PBEsol run on Li3TaSe2Te2 in Cmm2, -0.75% uniaxial strain along [010] finished: calculated energy band gap = 1.99 eV